At the MACE-MPA-0 (machine-learned potential) level, hexagonal W$_{5}$Nb$_{2}$C$_{2}$N$_{5}$ (space group P-6m2) shows a bulk modulus of 391 GPa.

According to HSE06, a 2D sheet of Zr$_{2}$Hf$_{3}$Se$_{10}$ has an ionization energy of 5.99 eV.

At the PBEsol level, a neutral Zr-on-Pt antisite (next to 4 Pt, 7 Zn and 1 Zr) in ZrPt6Zn5 (space group C2/m) (36-atom cell) shows a density of states within about 0.4 eV of the Fermi level of 0.317 states/eV per atom.

According to TM, the (010) surface of ZrNbNiP (space group P21/m) (7.1 Å film) has a work function of 3.82 eV.

According to SG4, H$_{\mathrm{i}}$ (q = 0) in monoclinic Zr$_{5}$YN$_{6}$ (space group C2/m) (36-atom supercell) has a density of states within about 0.4 eV of the Fermi level of 0.301 states/eV per atom.

According to PBEsol, orthorhombic Li$_{2}$KAs (space group Pmmn) has a calculated widest gap near the Fermi level of 0.733 eV and a calculated gap between filled and empty levels of 0.733 eV.

At the r²SCAN level, monoclinic AlNi$_{6}$Te$_{2}$ (space group Cm) shows a lattice constant a of 5.231 Å, a lattice constant b of 5.231 Å and a lattice constant c of 9.782 Å.

At the PBEsol level, Cl$_{\mathrm{i}}$ (q = 0) in monoclinic VH$_{4}$O$_{2}$Cl$_{2}$ (space group C2/m) (45-atom supercell) (remark: not the ground state; doubtful: the cell isn't fully relaxed) shows a calculated widest gap near the Fermi level of 0.929 eV and a calculated gap between filled and empty levels of 0.000 eV.

According to r2SCAN+rVV10, Al2Te5 (space group Cmc21) has a density of 4.976 g/cm³, a mean distance to the nearest neighbour of 2.668 Å, a lattice constant a of 4.171 Å, a lattice constant b of 16.03 Å, a lattice constant c of 13.82 Å and a mean distance from Al to its 4 nearest neighbours of 2.656 Å.

According to rVV10, a 2D sheet of monoclinic W$_{4}$NbS$_{5}$Se$_{5}$ (space group Cm) (1 layer thick) (remark: doubtful: the average over energy may be far from the value at the Fermi level itself, and can even change the other way) has a density of states within about 0.2 eV of the Fermi level of 0.321 states/eV per atom.

According to PBEsol+DMFT, cubic Cu$_{7}$SrO$_{12}$ (space group Im-3) has a largest lasting moment of a d shell in the paramagnet of 0.135 μB and a largest instantaneous moment of a d shell of 0.981 μB.

According to PET-OMat-S (machine-learned potential), Te$_{\mathrm{S}}$ (site 1 of 3) in hexagonal CuY$_{3}$SiS$_{7}$ (space group P6$_{3}$) (site fraction 1/28) has a substitution energy of 1.62 eV.

At the HSE06 level, rhombohedral Mo$_{2}$Zr$_{2}$C$_{3}$(11-20) (space group R3m) (slab thickness = 7.9 Å) shows a density of states within about 0.2 eV of the Fermi level of 0.434 states/eV per atom.

According to r²SCAN, orthorhombic AlGaN$_{2}$ (space group Pna2$_{1}$) has a volume of 10.9 Å³/atom.

According to MACE-MPA-0 (machine-learned potential), Cd substituting for Hg in Mg2HgSe3 (space group Cc) (1 in 6) has a substitution energy of -0.89 eV.

According to r2SCAN+rVV10, the (11-20) face of rhombohedral Ca$_{2}$NH (dicalcium nitride hydride) (space group R-3m) (slab thickness = 3.5 Å) has a calculated smallest direct gap of 1.559 eV.